Simulation summary

- Ge₁₃Pb₃ [P3m1]: DFT-PBE volume 27.3 A^3/atom
- HfS₄V, 2D slab, uniaxially strained in-plane by +1.6%, normal to a shortest lattice vector, remaining dimensions unchanged: DFT-PBEsol work function Φ 5.80 eV
- Al₂AsSb [R3m], biaxial ε∥ = +2.4%, (101̄0) plane: LAK lowest zone-centre optic mode frequency (negative when imaginary) 73.86 1/cm
- AlCeSn [I4₁md]: PET-OMat-S (machine-learned potential) lowest zone-centre optic mode frequency (negative when imaginary) -42.56 1/cm
- IrSiV [P6̄2m]: PET-OMat-S (machine-learned potential) bulk modulus B 200 GPa
- In2Al3AsSb4 [Imm2]: PBE+D3 enthalpy of formation -0.18 eV/atom
- Mn₂PSbSe₆ [R3], biaxial ε∥ = +2.4%, (0001) plane: rVV10 DOS near EF (about ±0.2 eV) 0.357 states/eV per atom, spin polarisation near the Fermi level 94.85 %, maximum site-projected spin moment 3.840 Bohr magnetons, strain energy 7.533 meV per atom, average in-plane stress (tensile positive) 2.031 GPa
- Bi₂GaIn [P4̄m2]: DFT (r2SCAN) (remark: doubtful) DOS near EF (about ±0.2 eV) 0.058 states/eV per atom
- MgH2 [Imma], started as Imma: PBE0+D3(BJ) computed minimum direct band gap 4.782 eV
- Bi₂S₃Sb₂Te₃ [Cm]: DFT-PBEsol volume 28.8 A^3/atom
- FeMg3S8 [R-3]: DFT-PBEsol (remark: doubtful: the gap is so narrow that the bands may be inverted) me* 1.40 m0
- hcp Pd: DFT-PBE DOS near EF (about ±0.2 eV) 2.319 states/eV per atom, average Fermi velocity 2.508 10⁵ m/s